amorphous In-Ga-Zn oxide (In:Ga:Zn = 5:1:3), O atom (bonded to 3 In; 3.51 Å from the defect) at an O vacancy with one H 2.4 Å away (charge -1; as H on metal; the missing O was bonded to 2 In, 1 Ga and 1 Zn; the metals nearest to the vacant site are In at 1.5 Å, In at 1.8 Å, Zn at 2.6 Å, Ga at 2.9 Å and Zn at 3.7 Å)
functional: r²SCAN
remark: not checked against measurements; a learned potential made the glass; it may ionize in a larger cell; metals trap two of the electrons, and in HSE06 such forms are almost never as stable as charge +1; without the cell's charged background, about 0.2 eV higher per unit of positive charge; with the core hole its sign may differ
initial-state O 1s binding-energy shift (relative to its element's mean in the defect-free film): -0.80 eV
initial-state O 1s binding-energy shift (relative to the same atom without the defect): -0.19 eV

Zr(NEtMe)4 adsorbed on bare hexagonal La2O3(0001), coverage 0.83 per nm², intact
functional: r2SCAN+rVV10
deformation energy of the surface: 0.43 eV
deformation energy of the adsorbate: 1.30 eV
interaction energy of the deformed adsorbate and surface: -4.37 eV
nonlocal dispersion term of the adsorption energy: -1.23 eV

β-Si3N4 (space group P63/m), nearest-neighbor P_Si–Mg_Si pair, charge 0, spin 1/2, about C1 symmetry, nucleus: N with 3 Si at 1.73 to 1.75 Å, 2.75 Å from the atom with the most spin
functional: r2SCAN on HSE06 geometries
quadrupole coupling eQVzz/h of ¹⁴N: -2.21 MHz
net spin on the atom (in its Voronoi cell): 0.031 electrons

α-Al2O3 (space group R-3c), nearest-neighbor Si_Al–La_Al pair, charge 0, spin 1/2, about C1 symmetry, nucleus: O with 3 Al at 1.81 to 2.01 Å, 2.35 Å from the atom with the most spin
functional: HSE06
remark: this charge is never the stable one
isotropic ¹⁷O hyperfine coupling a: -103 MHz
axial ¹⁷O hyperfine coupling b (A∥ = a + 2b): -12.6 MHz
quadrupole coupling eQVzz/h of ¹⁷O: 2.12 MHz
field-gradient asymmetry η: 0.63
net spin on the atom (in its Voronoi cell): 0.094 electrons
net s spin on the atom (in its PAW sphere): 0.011 electrons

IrAl (space group Pm-3m), Li_Ir defect
functional: r²SCAN
Bader charge of Li: 0.82 e
magnetic moment of Li: 0 μB
relaxation volume: -1.5 Å³
shortest Li-Al distance: 2.55 Å
shortest Li-Ir distance: 2.99 Å

Mo atom adsorbed on Mo/Si-terminated MoSi2(103) (C11b phase), ideal cut
functional: RPBE
remark: the same calculation in r2SCAN missed its lab check on pure metals' adatoms; its lowest form is Mo on Si's site plus Si adatom; a lower path may exist; this ideal face wouldn't be stable in equilibrium
migration barrier (across [010]): 1.40 eV
saddle-point energy relative to the unreconstructed defect (across [010]): 0.63 eV

dissociative ionization of gas-phase TiCl3(hmds) via e⁻ + TiCl3(hmds) → TiCl3 + hmds⁺ (rearranged isomer) + 2 e⁻, hmds: bis(trimethylsilyl)amido
functional: ωB97M-V//ωB97X-D3(BJ)
remark: not checked against measurements
thermochemical threshold energy at 0 K: 9.13 eV

the second intermediate in the aqueous cleavage of the Ta-O bond of TaO(OH)2-OTaO(OH)2 (a cluster model of Ta2O5) by HF, 4 further explicit waters, etchant at 1 mol/L, a path on which the metal first binds the new group; at this point: with the bond whole and a new group other than water on the metal
functional: B3LYP-D4/C-PCM
Ta-O distance (bond to the leaving group): 2.170 Å
Ta-F distance (new bond): 1.987 Å
angle between the new bond and the bond to the leaving group: 83 degrees